Calculated properties

| formula | symmetry | system | theory | remark | result | experiment |
|---|---|---|---|---|---|---|
| Ge2Bi2Te5 | R3m | +1.5% biaxial strain in the (0001) plane | PBE0 | doubtful: the step to a band edge, which was taken from another method's bands, may not hold here | calculated direct band gap 0.783 eV | - |
| PtSi₄Ti₃ | Pm | +1.6% biaxial strain parallel to (001) | PBEsol | - | longest Si–X distance (X = first-shell neighbor) 2.749 angstrom; strain along the (001) plane normal -2.246 % | - |
| Pb2ZrTiO6 | P4mm | -3% biaxial strain in the (001) plane, other dimensions held | PBEsol | - | hole effective mass (harmonic mean over directions) 0.446 mₑ; strain energy per atom 26.75 meV atom⁻¹; ⟨σ∥⟩ (tension positive) -11.39 GPa | - |
| CuRu | C2/m | lattice fixed to that of NiCu | PBEsol | - | average DOS within approximately ±0.2 eV of the Fermi level 0.688 states/eV per atom; Fermi velocity averaged over the Fermi surface 3.756 10⁵ m/s | - |
| Nb₂Sb₃Ta | Cm | - | PET-OMat-S+D3(BJ) (machine-learned potential) | - | atomic volume 20.8 Å³ per atom | - |
| HfLa₂N₂S₂ | P6̄m2 | - | r2SCAN | - | me* 0.30 mₑ | - |
| wurtzite magnesium telluride | - | +0.8% biaxial strain parallel to (112̄0) | HSE06@PBE | - | calculated direct band gap 3.053 eV | unstrained MgTe (β, wurtzite, P63mc): band gap 3.49 eV (direct) |
| FeMnNi | P3m1 | - | PBEsol | - | ΔHf 0.01 eV per atom | - |